First-principles data

| Crystal | Case | Functional | Remark | EB(O 1s) (adsorbate-free surface E_vac = 0, calibrated to one experimental line) [eV] | XPS chemical shift of O 1s from the substrate component [eV] |
|---|---|---|---|---|---|
| hydroxylated m-HfO₂(1̄11) with 2.3 terminal OH, 2.3 bridging OH and 2.3 H₂O per nm² | surface O atom (bonded to Hf, and to Si of the adsorbate; accepting 2 H bonds from O; 0.4 Å below the adsorbate-free surface's top heavy atom) beside reacted SiCl4 (split into Cl3Si (on Hf and O) and Cl (with no bond to the surface)), adsorbed at a surface density of 0.76 × 10¹⁴ per cm² | PBEsol ΔSCF on r2SCAN+rVV10 geometries | its lab check passed, but had no case like this; other products may be lower | 535.21 | 0.33 |